Simulation summary

intermetallic LiCaBi (Pnma), (100)-oriented surface, 11.5 Å film by mBEEF (remark: doubtful: the cell's symmetry or starting geometry may have kept it from a lower structure) => CBM depth below vacuum 2.93 eV
Mg₂CdZnO₄ (magnesium cadmium zinc oxide) (Cm), (010)-oriented surface, 6.7 Å film by LDA => CBM depth below vacuum 4.08 eV
Cs₃K₂AuAs₂ (cesium potassium gold arsenide) (R3̄m), (112̄0)-oriented surface, 8.9 Å film by r²SCAN => CBM depth below vacuum 1.88 eV
In₂Ga₃AsSb₄ (R3m), (112̄0)-oriented surface, 8.8 Å film by SOGGA => CBM depth below vacuum 3.87 eV
Al₂TeSe₄ (I4/m), (100)-oriented surface, 11.2 Å film by r2SCAN+D4 => CBM depth below vacuum 4.83 eV
NaAlP₂Se₆, neutral Al-on-Na antisite defect (Al_Na) in a sheet, 40-atom cell by WC => CBM depth below vacuum 4.07 eV
InGa₄P₄As (Cm), (010)-oriented surface, 7.9 Å film by HSE => CBM depth below vacuum 3.84 eV
KNaLaNbO₅ (P4/nmm), (100)-oriented surface, 8.6 Å film by r2SCAN+rVV10 => CBM depth below vacuum 1.33 eV
YScAl₂N₄ (yttrium scandium aluminum nitride) (R3m), (112̄0)-oriented surface, 6.2 Å film by r²SCAN => CBM depth below vacuum 2.05 eV
palladium phosphide sulfide (Pbcn), freestanding sheet, 1 layer by LDA => CBM depth below vacuum 4.78 eV
RbAlPH (P6₃mc), (112̄0)-oriented surface, 5.9 Å film by HSE03 => CBM depth below vacuum 2.20 eV
NaCaP (F-43m), (110) surface, 9.5 Å film by optB88-vdW => CBM depth below vacuum 2.79 eV
Mg2Al2Se3Te2 (P-3m1), sheet, 2 layers by r2SCAN+D4 => CBM depth below vacuum 3.08 eV
Cd₂HgZn₂Se₅ (cadmium mercury zinc selenide) (R3m), (112̄0)-oriented surface, 6.3 Å film by GGA-PBEsol => CBM depth below vacuum 4.20 eV
MgCdZnSe₃ (magnesium cadmium zinc selenide) (P3m1), (112̄0)-oriented surface, 6.2 Å film by HISS => CBM depth below vacuum 3.38 eV
KNa2P (Pmmn), (010) surface, 9.6 Å film by HSE12 => CBM depth below vacuum 1.83 eV